First-principles data

Calculations on the aqueous equilibrium [La(SO4)(H2O)8]⁺ ⇌ [La(SO4)(OH)(H2O)6] + H2O + H⁺ (ligand, in any protonation state: sulfate) with LC-ωPBE-D3(BJ)/SMD//B3LYP-D4 with no outer waters and a literature proton hydration energy (remark: the same calculation in ωB97M-V/SMD missed its lab check; the method's mean absolute error on like measurements is 4.1 log units) yield a pKa at 25 °C of 13.3. With PBE0-D3(BJ)/SMD//B3LYP-D4 with no outer waters and a literature proton hydration energy, we obtain for the reaction [Ta(C6H4O2)2(OH)(H2O)2](aq) ⇌ [Ta(C6H4O2)2(OH)2]⁻(aq) + H2O + H⁺(aq) (ligand, in any protonation state: catecholate) (remark: the same calculation in ωB97M-V/SMD missed its lab check; the method's mean absolute error on like measurements is 4.1 log units) a pKa at 25 °C of -3.0.